| compound | case | theory | remark | E(adsorbed products) − E(separated reactants) [eV] | net reaction energy with reactants and products at infinite separation [eV] | energy required to desorb the gaseous product [eV] |
|---|---|---|---|---|---|---|
| methylated a-SiO2 representing SiOCH, with surface densities of 2.8 nm⁻² for Si-CH3 and 1.4 nm⁻² for OH | reaction O-H* + SiH3(NiPr2) → O-SiH2(NiPr2)* + H2 (SiH3(NiPr2) = (diisopropylamino)silane), 1.45 nm² cell | HSE06-D3(BJ)//r²SCAN+rVV10 | not checked against measurements; one patch of a glass that a learned potential made; the slab may have a lower form | -1.69 | -1.62 | 0.07 |